Computed values

ZrAuCu (#187) by MS1 → density of states within about 0.2 eV of the Fermi level 0.578 states/eV per atom, mean Fermi velocity 4.667 10⁵ m/s
Nb2Cu3Al(10-10) slab (#194), 12.8 Å thick film by HSE12s → density of states within about 0.2 eV of the Fermi level 0.511 states/eV per atom, largest spin moment on one atom 0.779 μB
HgSb2, (110) thin film, roughly 10 angstroms thick by DFT-r2SCAN (remark: doubtful) → density of states within about 0.2 eV of the Fermi level 0.365 states/eV per atom
Sc3SiTe2(010) slab (#12), 18.0 Å thick film by DFT (LDA) → density of states within about 0.2 eV of the Fermi level 0.471 states/eV per atom
Nb4VRu (#123) by DFT-r2SCAN → density of states within about 0.2 eV of the Fermi level 0.878 states/eV per atom
La3BiS2(11-20) slab (#164), 8.6 Å thick film by DFT-HSE06 → density of states within about 0.2 eV of the Fermi level 0.485 states/eV per atom
Ta3Nb2W5(110) slab (#10), 7.1 Å thick film by DFT-r2SCAN (remark: doubtful) → density of states within about 0.2 eV of the Fermi level 0.874 states/eV per atom
RhPd3(100) slab (#139), 5.8 Å thick film by DFT (LDA) (remark: doubtful: the average over energy may be far from the value at the Fermi level itself, and can even change the other way) → density of states within about 0.2 eV of the Fermi level 2.095 states/eV per atom
CoCr2Se4 (#12) by DFT-HSE06 → density of states within about 0.2 eV of the Fermi level 0.219 states/eV per atom, spin polarisation near the Fermi level 85.13 %, largest spin moment on one atom 3.194 μB
Co2In3(0001) slab (#164), 10.5 Å thick film by DFT-PBEsol → density of states within about 0.2 eV of the Fermi level 0.934 states/eV per atom, spin polarisation near the Fermi level -14.51 %, largest spin moment on one atom 0.383 μB
YTiNbIr2 (#119) by MS-PBEl → density of states within about 0.2 eV of the Fermi level 0.667 states/eV per atom
AuSnBi(11-20) slab (#156), 4.2 Å thick film by r²SCAN-L → density of states within about 0.2 eV of the Fermi level 0.664 states/eV per atom
Ta2Fe3Ga(10-10) slab (#194), 8.3 Å thick film by HSEsol → density of states within about 0.2 eV of the Fermi level 0.477 states/eV per atom, spin polarisation near the Fermi level 11.06 %, largest spin moment on one atom 3.244 μB
MgRuNiAl(110) slab (#216), 12.6 Å thick film by DFT-r2SCAN (remark: doubtful) → density of states within about 0.2 eV of the Fermi level 0.591 states/eV per atom
PtCu3(0001) slab (#194), 8.4 Å thick film by DFT (LDA) → density of states within about 0.2 eV of the Fermi level 0.383 states/eV per atom
Nb2CN (Cmc21), (110) surface, 12.4 Å film by DFT-HSE06 → density of states within about 0.2 eV of the Fermi level 0.305 states/eV per atom